Calculations on hexagonal PdMg3 [P6_3cm] (r2SCAN lattice parameters and atomic positions) with r2SCAN + Boltzmann transport with a constant relaxation time (remark: this method missed its lab check on Hall coefficients for a constant mean free path) yield a low-field ordinary Hall constant at 295 K for a field applied along the a direction (positive if hole-like) of 2.31 ×10⁻¹⁰ m³/C, a low-field ordinary RH (295 K, H ∥ c) of -0.403 ×10⁻¹⁰ m³/C and an orientation-averaged normal Hall coefficient at 295 K (low field, negative for n-type conduction) of 1.41 ×10⁻¹⁰ m³/C. With r2SCAN+SOC + Boltzmann transport with a constant relaxation time, we obtain for cubic AlLa3 [Pm-3m] (r2SCAN lattice parameters and atomic positions) (remark: the same calculation in r2SCAN missed its lab check on Hall coefficients for a constant mean free path; the lattice has imaginary phonons at 295 K in one or more functionals) an ordinary Hall effect (OHE) coefficient at 295 K (weak field, negative for electrons) of -0.751 ×10⁻¹⁰ m³/C. Calculations on hexagonal TlPdY [P-62m] (r2SCAN lattice parameters and atomic positions) with PBEsol + Boltzmann transport with a constant relaxation time (remark: the same calculation in r2SCAN missed its lab check on Hall coefficients for a constant mean free path; a component's sign depends on the scattering that is assumed; so anisotropic that a polycrystal's value can lie far from the mean) yield a low-field ordinary Hall constant at 295 K for a field applied along the a direction (positive if hole-like) of 2.35 ×10⁻¹⁰ m³/C, a low-field ordinary RH (295 K, H ∥ c) of 16.5 ×10⁻¹⁰ m³/C and an orientation-averaged normal Hall coefficient at 295 K (low field, negative for n-type conduction) of 7.08 ×10⁻¹⁰ m³/C. Calculations on hexagonal AuMg3 [P6_3cm] (r2SCAN lattice parameters and atomic positions) with r2SCAN+SOC + Boltzmann transport with a constant relaxation time (remark: the same calculation in r2SCAN missed its lab check on Hall coefficients for a constant mean free path; a component's sign depends on the scattering that is assumed; may not be converged) yield a low-field ordinary Hall constant at 295 K for a field applied along the a direction (positive if hole-like) of 0.728 ×10⁻¹⁰ m³/C, a low-field ordinary RH (295 K, H ∥ c) of 1.87 ×10⁻¹⁰ m³/C and an orientation-averaged normal Hall coefficient at 295 K (low field, negative for n-type conduction) of 1.11 ×10⁻¹⁰ m³/C. Calculations on orthorhombic AuBa [Pnma] (r2SCAN-relaxed structure, b < c < a) with PBEsol + Boltzmann transport with a constant mean free path (remark: the same calculation in r2SCAN missed its lab check; the mean Hall coefficient's sign depends on the scattering that is assumed) yield a low-field ordinary Hall constant at 295 K for a field applied along the a direction (positive if hole-like) of -2.26 ×10⁻¹⁰ m³/C, an ordinary low-field Hall coefficient RH for B ∥ b at 295 K (negative for electrons) of -3.93 ×10⁻¹⁰ m³/C, a low-field ordinary RH (295 K, H ∥ c) of 2.16 ×10⁻¹⁰ m³/C and an orientation-averaged normal Hall coefficient at 295 K (low field, negative for n-type conduction) of -1.34 ×10⁻¹⁰ m³/C. Calculations on hexagonal TaInS2 [P6_3/mmc] (r2SCAN lattice parameters and atomic positions) with r2SCAN + Boltzmann transport with a constant mean free path (remark: this method missed its lab check; without dispersion, so weakly bound layers or chains may lie too far apart; the bands' parts of the mean Hall coefficient nearly cancel, so unequal scattering could change even its sign; so anisotropic that a polycrystal's value can lie far from the mean) yield a low-field ordinary Hall constant at 295 K for a field applied along the a direction (positive if hole-like) of 4.28 ×10⁻¹⁰ m³/C, a low-field ordinary RH (295 K, H ∥ c) of -2.01 ×10⁻¹⁰ m³/C and an orientation-averaged normal Hall coefficient at 295 K (low field, negative for n-type conduction) of 2.18 ×10⁻¹⁰ m³/C. Calculations on tetragonal Be12W [I4/mmm] (r2SCAN lattice parameters and atomic positions) with r2SCAN+SOC + Boltzmann transport with a constant mean free path (remark: the same calculation in r2SCAN missed its lab check; a component's sign depends on the scattering that is assumed) yield a low-field ordinary Hall constant at 295 K for a field applied along the a direction (positive if hole-like) of -0.398 ×10⁻¹⁰ m³/C, a low-field ordinary RH (295 K, H ∥ c) of 3.27 ×10⁻¹⁰ m³/C and an orientation-averaged normal Hall coefficient at 295 K (low field, negative for n-type conduction) of 0.825 ×10⁻¹⁰ m³/C. Calculations on orthorhombic Bi3Ni [Pnma] (r²SCAN meta-GGA geometry, axes labelled c, a, b from longest to shortest) with r2SCAN+SOC + Boltzmann transport with a constant mean free path (remark: the same calculation in r2SCAN missed its lab check; without dispersion, so weakly bound layers or chains may lie too far apart; a component's sign depends on the scattering that is assumed; so anisotropic that a polycrystal's value can lie far from the mean) yield a low-field ordinary Hall constant at 295 K for a field applied along the a direction (positive if hole-like) of 1.17 ×10⁻¹⁰ m³/C, an ordinary low-field Hall coefficient RH for B ∥ b at 295 K (negative for electrons) of -14.8 ×10⁻¹⁰ m³/C, a low-field ordinary RH (295 K, H ∥ c) of 6.53 ×10⁻¹⁰ m³/C and an orientation-averaged normal Hall coefficient at 295 K (low field, negative for n-type conduction) of -2.35 ×10⁻¹⁰ m³/C. Calculations on tetragonal Re4YSi2 [P4_2/mnm] (r2SCAN lattice parameters and atomic positions) with HSE06 + Boltzmann transport with a constant relaxation time (remark: the same calculation in r2SCAN missed its lab check on Hall coefficients for a constant mean free path; so anisotropic that a polycrystal's value can lie far from the mean) yield a low-field ordinary Hall constant at 295 K for a field applied along the a direction (positive if hole-like) of 3.73 ×10⁻¹⁰ m³/C, a low-field ordinary RH (295 K, H ∥ c) of 0.598 ×10⁻¹⁰ m³/C and an orientation-averaged normal Hall coefficient at 295 K (low field, negative for n-type conduction) of 2.69 ×10⁻¹⁰ m³/C. Calculations on hexagonal PtLuP [P-6m2] (r2SCAN lattice parameters and atomic positions) with r2SCAN+SOC + Boltzmann transport with a constant mean free path (remark: the same calculation in r2SCAN missed its lab check; the lattice has imaginary phonons at 295 K in one or more functionals; a component's sign depends on the scattering that is assumed) yield a low-field ordinary Hall constant at 295 K for a field applied along the a direction (positive if hole-like) of -0.490 ×10⁻¹⁰ m³/C, a low-field ordinary RH (295 K, H ∥ c) of 9.59 ×10⁻¹⁰ m³/C and an orientation-averaged normal Hall coefficient at 295 K (low field, negative for n-type conduction) of 2.87 ×10⁻¹⁰ m³/C. Calculations on hexagonal Ir3Hf5 [P6_3/mcm] (r2SCAN lattice parameters and atomic positions) with r2SCAN+SOC + Boltzmann transport with a constant relaxation time (remark: the same calculation in r2SCAN missed its lab check on Hall coefficients for a constant mean free path; so anisotropic that a polycrystal's value can lie far from the mean) yield a low-field ordinary Hall constant at 295 K for a field applied along the a direction (positive if hole-like) of 0.197 ×10⁻¹⁰ m³/C, a low-field ordinary RH (295 K, H ∥ c) of -33.1 ×10⁻¹⁰ m³/C and an orientation-averaged normal Hall coefficient at 295 K (low field, negative for n-type conduction) of -10.9 ×10⁻¹⁰ m³/C. With LAK + Boltzmann transport with a constant relaxation time, we obtain for hexagonal ReZrSi [P-62m] (r2SCAN lattice parameters and atomic positions) (remark: the same calculation in r2SCAN missed its lab check on Hall coefficients for a constant mean free path; so anisotropic that a polycrystal's value can lie far from the mean) a low-field ordinary Hall constant at 295 K for a field applied along the a direction (positive if hole-like) of 7.70 ×10⁻¹⁰ m³/C, a low-field ordinary RH (295 K, H ∥ c) of 29.4 ×10⁻¹⁰ m³/C and an orientation-averaged normal Hall coefficient at 295 K (low field, negative for n-type conduction) of 14.9 ×10⁻¹⁰ m³/C. Calculations on orthorhombic AuCa [Cmcm] (r2SCAN cell and atomic positions, with b > c > a) with r2SCAN+SOC + Boltzmann transport with a constant relaxation time (remark: the same calculation in r2SCAN missed its lab check on Hall coefficients for a constant mean free path; a component's sign depends on the scattering that is assumed) yield a low-field ordinary Hall constant at 295 K for a field applied along the a direction (positive if hole-like) of -1.13 ×10⁻¹⁰ m³/C, an ordinary low-field Hall coefficient RH for B ∥ b at 295 K (negative for electrons) of 0.365 ×10⁻¹⁰ m³/C, a low-field ordinary RH (295 K, H ∥ c) of 0.689 ×10⁻¹⁰ m³/C and an orientation-averaged normal Hall coefficient at 295 K (low field, negative for n-type conduction) of -0.026 ×10⁻¹⁰ m³/C. Calculations on Rb [Im-3m] with r2SCAN + Boltzmann transport with electron-phonon scattering (remark: this method missed its lab check on Hall coefficients for a constant mean free path) yield an ordinary Hall effect (OHE) coefficient at 295 K (weak field, negative for electrons) of -5.90 ×10⁻¹⁰ m³/C and a 295 K carrier Hall mobility (phonon scattering only) of 120 cm²/Vs. With HSE06 + Boltzmann transport with a constant mean free path, we obtain for BaPtSb [P-6m2] (r2SCAN structure) (remark: the same calculation in r2SCAN missed its lab check; without dispersion, so weakly bound layers or chains may lie too far apart; so anisotropic that a polycrystal's value can lie far from the mean) a low-field ordinary Hall constant at 295 K for a field applied along the a direction (positive if hole-like) of 7.56 ×10⁻¹⁰ m³/C, a low-field ordinary RH (295 K, H ∥ c) of 5.76 ×10⁻¹⁰ m³/C and an orientation-averaged normal Hall coefficient at 295 K (low field, negative for n-type conduction) of 6.96 ×10⁻¹⁰ m³/C. Calculations on monoclinic Bi4I [C2/m] (r2SCAN-relaxed structure, b < c < a) with PBEsol + Boltzmann transport with a constant relaxation time (remark: the same calculation in r2SCAN missed its lab check on Hall coefficients for a constant mean free path; without dispersion, so weakly bound layers or chains may lie too far apart; the mean Hall coefficient's sign depends on the scattering that is assumed; so anisotropic that a polycrystal's value can lie far from the mean) yield an orientation-averaged normal Hall coefficient at 295 K (low field, negative for n-type conduction) of -7.10 ×10⁻¹⁰ m³/C. With r2SCAN + Boltzmann transport with a constant relaxation time, we obtain for tetragonal Al2BaSi2 [I4/mmm] (r2SCAN lattice parameters and atomic positions) (remark: this method missed its lab check on Hall coefficients for a constant mean free path; a component's sign depends on the scattering that is assumed) a low-field ordinary Hall constant at 295 K for a field applied along the a direction (positive if hole-like) of 5.41 ×10⁻¹⁰ m³/C, a low-field ordinary RH (295 K, H ∥ c) of -4.23 ×10⁻¹⁰ m³/C and an orientation-averaged normal Hall coefficient at 295 K (low field, negative for n-type conduction) of 2.20 ×10⁻¹⁰ m³/C. With HSE06 + Boltzmann transport with a constant mean free path, we obtain for CaPdIn2 [Cmcm] (r2SCAN structure, axes a < c < b) (remark: the same calculation in r2SCAN missed its lab check; a component's sign depends on the scattering that is assumed) a low-field ordinary Hall constant at 295 K for a field applied along the a direction (positive if hole-like) of -0.719 ×10⁻¹⁰ m³/C, an ordinary low-field Hall coefficient RH for B ∥ b at 295 K (negative for electrons) of 4.21 ×10⁻¹⁰ m³/C, a low-field ordinary RH (295 K, H ∥ c) of -0.728 ×10⁻¹⁰ m³/C and an orientation-averaged normal Hall coefficient at 295 K (low field, negative for n-type conduction) of 0.919 ×10⁻¹⁰ m³/C. With HSE06 + Boltzmann transport with a constant relaxation time, we obtain for B2 RhGa [Pm-3m] (r2SCAN structure) (remark: the same calculation in r2SCAN missed its lab check on Hall coefficients for a constant mean free path; the mean Hall coefficient's sign depends on the scattering that is assumed) an ordinary Hall effect (OHE) coefficient at 295 K (weak field, negative for electrons) of 0.748 ×10⁻¹⁰ m³/C. Calculations on tetragonal RhZr2 [I4/mcm] (r2SCAN lattice parameters and atomic positions) with HSE06 + Boltzmann transport with a constant mean free path (remark: the same calculation in r2SCAN missed its lab check; the lattice has imaginary phonons at 295 K in one or more functionals) yield a low-field ordinary Hall constant at 295 K for a field applied along the a direction (positive if hole-like) of 0.951 ×10⁻¹⁰ m³/C, a low-field ordinary RH (295 K, H ∥ c) of -0.443 ×10⁻¹⁰ m³/C and an orientation-averaged normal Hall coefficient at 295 K (low field, negative for n-type conduction) of 0.486 ×10⁻¹⁰ m³/C. With HSE06 + Boltzmann transport with a constant mean free path, we obtain for hexagonal CuScSi [P-62m] (r2SCAN lattice parameters and atomic positions) (remark: the same calculation in r2SCAN missed its lab check; so anisotropic that a polycrystal's value can lie far from the mean) a low-field ordinary Hall constant at 295 K for a field applied along the a direction (positive if hole-like) of -13.0 ×10⁻¹⁰ m³/C, a low-field ordinary RH (295 K, H ∥ c) of 21.7 ×10⁻¹⁰ m³/C and an orientation-averaged normal Hall coefficient at 295 K (low field, negative for n-type conduction) of -1.40 ×10⁻¹⁰ m³/C. With r2SCAN+SOC + Boltzmann transport with a constant mean free path, we obtain for monoclinic Nb7P4 [C2/m] (r2SCAN-relaxed structure, b < c < a) (remark: the same calculation in r2SCAN missed its lab check) an orientation-averaged normal Hall coefficient at 295 K (low field, negative for n-type conduction) of -2.77 ×10⁻¹⁰ m³/C. With LAK + Boltzmann transport with a constant relaxation time, we obtain for Cu3Au-type Ir3Ta (r2SCAN lattice parameters and atomic positions) (remark: the same calculation in r2SCAN missed its lab check on Hall coefficients for a constant mean free path) an ordinary Hall effect (OHE) coefficient at 295 K (weak field, negative for electrons) of 3.39 ×10⁻¹⁰ m³/C. With r2SCAN+SOC + Boltzmann transport with a constant mean free path, we obtain for hexagonal InNiLa [P-62m] (r2SCAN lattice parameters and atomic positions) (remark: the same calculation in r2SCAN missed its lab check; so anisotropic that a polycrystal's value can lie far from the mean) a low-field ordinary Hall constant at 295 K for a field applied along the a direction (positive if hole-like) of 1.76 ×10⁻¹⁰ m³/C, a low-field ordinary RH (295 K, H ∥ c) of 5.41 ×10⁻¹⁰ m³/C and an orientation-averaged normal Hall coefficient at 295 K (low field, negative for n-type conduction) of 2.98 ×10⁻¹⁰ m³/C. With LAK + Boltzmann transport with a constant mean free path, we obtain for orthorhombic PtLu [Pnma] (r2SCAN-relaxed structure, b < c < a) (remark: the same calculation in r2SCAN missed its lab check; a component's sign depends on the scattering that is assumed) a low-field ordinary Hall constant at 295 K for a field applied along the a direction (positive if hole-like) of -0.935 ×10⁻¹⁰ m³/C, an ordinary low-field Hall coefficient RH for B ∥ b at 295 K (negative for electrons) of -0.088 ×10⁻¹⁰ m³/C, a low-field ordinary RH (295 K, H ∥ c) of 1.24 ×10⁻¹⁰ m³/C and an orientation-averaged normal Hall coefficient at 295 K (low field, negative for n-type conduction) of 0.072 ×10⁻¹⁰ m³/C. With HSE06 + Boltzmann transport with a constant mean free path, we obtain for monoclinic Ga9Ni13 [C2/m] (r2SCAN-relaxed structure, b < c < a) (remark: the same calculation in r2SCAN missed its lab check) an orientation-averaged normal Hall coefficient at 295 K (low field, negative for n-type conduction) of -0.240 ×10⁻¹⁰ m³/C. With PBEsol + Boltzmann transport with a constant mean free path, we obtain for theta-Ni2Si [P63/mmc] (r2SCAN structure) (remark: the same calculation in r2SCAN missed its lab check; the lattice has imaginary phonons at 295 K in one or more functionals) a low-field ordinary Hall constant at 295 K for a field applied along the a direction (positive if hole-like) of 0.489 ×10⁻¹⁰ m³/C, a low-field ordinary RH (295 K, H ∥ c) of 0.941 ×10⁻¹⁰ m³/C and an orientation-averaged normal Hall coefficient at 295 K (low field, negative for n-type conduction) of 0.639 ×10⁻¹⁰ m³/C. Calculations on tetragonal NiLaAsO [P4/nmm] (r2SCAN lattice parameters and atomic positions) with r2SCAN + Boltzmann transport with a constant relaxation time (remark: this method missed its lab check on Hall coefficients for a constant mean free path; the mean Hall coefficient's sign depends on the scattering that is assumed; so anisotropic that a polycrystal's value can lie far from the mean; numerically unsure, as it hardly conducts in one direction) yield a low-field ordinary Hall constant at 295 K for a field applied along the a direction (positive if hole-like) of -3.40 ×10⁻¹⁰ m³/C, a low-field ordinary RH (295 K, H ∥ c) of -1.17 ×10⁻¹⁰ m³/C and an orientation-averaged normal Hall coefficient at 295 K (low field, negative for n-type conduction) of -2.66 ×10⁻¹⁰ m³/C. Calculations on tetragonal PbAu2Ca2 [P4/mbm] (r2SCAN lattice parameters and atomic positions) with HSE06 + Boltzmann transport with a constant mean free path (remark: the same calculation in r2SCAN missed its lab check; the mean Hall coefficient's sign depends on the scattering that is assumed) yield a low-field ordinary Hall constant at 295 K for a field applied along the a direction (positive if hole-like) of -0.716 ×10⁻¹⁰ m³/C, a low-field ordinary RH (295 K, H ∥ c) of -1.20 ×10⁻¹⁰ m³/C and an orientation-averaged normal Hall coefficient at 295 K (low field, negative for n-type conduction) of -0.879 ×10⁻¹⁰ m³/C. With r2SCAN+SOC + Boltzmann transport with a constant mean free path, we obtain for MnP-type IrSi (r²SCAN meta-GGA geometry, axes labelled c, a, b from longest to shortest) (remark: the same calculation in r2SCAN missed its lab check; the lattice has imaginary phonons at 295 K in one or more functionals; so anisotropic that a polycrystal's value can lie far from the mean) a low-field ordinary Hall constant at 295 K for a field applied along the a direction (positive if hole-like) of 5.34 ×10⁻¹⁰ m³/C, an ordinary low-field Hall coefficient RH for B ∥ b at 295 K (negative for electrons) of 7.79 ×10⁻¹⁰ m³/C, a low-field ordinary RH (295 K, H ∥ c) of 2.82 ×10⁻¹⁰ m³/C and an orientation-averaged normal Hall coefficient at 295 K (low field, negative for n-type conduction) of 5.32 ×10⁻¹⁰ m³/C. Calculations on hexagonal Be2Zr [P6/mmm] (r2SCAN lattice parameters and atomic positions) with r2SCAN + Boltzmann transport with a constant relaxation time (remark: this method missed its lab check on Hall coefficients for a constant mean free path; the lattice has imaginary phonons at 295 K in one or more functionals) yield a low-field ordinary Hall constant at 295 K for a field applied along the a direction (positive if hole-like) of 0.602 ×10⁻¹⁰ m³/C, a low-field ordinary RH (295 K, H ∥ c) of 4.05 ×10⁻¹⁰ m³/C and an orientation-averaged normal Hall coefficient at 295 K (low field, negative for n-type conduction) of 1.75 ×10⁻¹⁰ m³/C. With r2SCAN+SOC + Boltzmann transport with a constant relaxation time, we obtain for Au2ScAl [Fm-3m] (r2SCAN structure) (remark: the same calculation in r2SCAN missed its lab check on Hall coefficients for a constant mean free path) an ordinary Hall effect (OHE) coefficient at 295 K (weak field, negative for electrons) of -0.286 ×10⁻¹⁰ m³/C.